First-principles data

r2SCAN on HSE06 geometries predicts that La on Hf's site next to Sn on Hf's site in monoclinic HfO2 (P21/c) (charge 0, spin 1/2, about C1 symmetry, nucleus: O with 1 Sn at 2.00 Å, 1 Hf at 2.09 Å, 1 O at 2.14 Å and 1 La at 2.41 Å, 2.14 Å from the atom with the most spin) has an oxygen-17 quadrupole coupling constant (QCC) of 5.67 MHz and an atomic spin population (Voronoi partitioning) of 0.365 electrons.
PBEsol on HSE06 geometries gives Y on Zr's site in monoclinic ZrO2 (P21/c) (charge 0, spin 1/2, about C1 symmetry, nucleus: O with 3 Zr at 2.06 to 2.18 Å, 2.68 Å from the atom with the most spin) (remark: a lower, rearranged state exists; the sign means little, as η is near 1) an oxygen-17 quadrupole coupling constant (QCC) of 1.09 MHz.